compound  functional  remark  result
the gas-phase protolysis GeCl4 + CH3SH → GeCl3SCH3 + HCl  r2SCAN-D4//ωB97X-D3(BJ)  the same calculation in ωB97M-V missed its lab check on activation energies  enthalpy barrier at 298 K with respect to the free reactants on the singlet potential energy surface 73.4 kJ mol⁻¹
gas-phase reaction CH2CCHNH2 → CHCCHNH + H2  rev-vdW-DF2//PBE0-D3(BJ)  the same calculation in ωB97M-V missed its lab check on main-group barriers  single-step activation enthalpy at 298 K 260.4 kJ mol⁻¹
protonolysis reaction WHF5(g) + H2(g) → WH2F4(g) + HF(g)  PW6B95-D3(BJ)//ωB97X-D3(BJ)  the same calculation in ωB97M-V missed its lab check on activation energies  enthalpy barrier at 298 K with respect to the free reactants on the singlet potential energy surface 107.9 kJ mol⁻¹
protonolysis reaction SiH2I2(g) + (CH3)3CNH2(g) → SiH2INHC(CH3)3(g) + HI(g)  PBE0-D3(BJ)//ωB97X-D3(BJ)  the same calculation in ωB97M-V missed its lab check on activation energies; the saddle lies below the separated products  enthalpy barrier at 298 K with respect to the free reactants on the singlet potential energy surface -10.6 kJ mol⁻¹